Within r2SCAN+rVV10, a freestanding Hf0.5Zr0.5O2 membrane with (111) faces and 5 cation layers, derived from the monoclinic P21/c polymorph (alternating Hf and Zr planes, 3 H2O adsorbed per 49 Å² cell on each surface) (remark: not checked against measurements; sensitive to the arrangement of H) is found to have an out-of-plane distance between metal-ion layers 1 and 2, numbered from the termination with the higher vacuum level of 2.833 Å, an out-of-plane distance between metal-ion layers 2 and 3, numbered from the termination with the higher vacuum level of 2.829 Å, an out-of-plane distance between metal-ion layers 3 and 4, numbered from the termination with the higher vacuum level of 2.828 Å and an out-of-plane distance between metal-ion layers 4 and 5, numbered from the termination with the higher vacuum level of 2.836 Å.
Within r2SCAN+rVV10, a free-standing ZrO2 slab (parent phase: polar orthorhombic Pca21, orientation: (101), cation layers: 8) (polar axis: c, cell area: 37 Å², positive face: N replaces O, negative face: H⁺ added, 1 of each per cell) (remark: not checked against measurements) is found to have a d_1,2 (cation layers numbered from the P+ surface) of 1.333 Å, a d_2,3 (cation layers numbered from the P+ surface) of 1.999 Å, a d_3,4 (cation layers numbered from the P+ surface) of 1.786 Å, a d_4,5 (cation layers numbered from the P+ surface) of 1.859 Å, a d_5,6 (cation layers numbered from the P+ surface) of 1.800 Å and a d_6,7 (cation layers numbered from the P+ surface) of 1.926 Å.
a freestanding HfO2 membrane with (011) faces and 4 cation layers, derived from the monoclinic P21/c polymorph (bare surfaces) was studied in r2SCAN+rVV10 (remark: not checked against measurements), where its separation of cation layers 1 and 2 (layer 1 outermost, mean of the two faces) equals 1.191 Å and its separation of cation layers 2 and 3 (layer 1 outermost, mean of the two faces) equals 2.410 Å.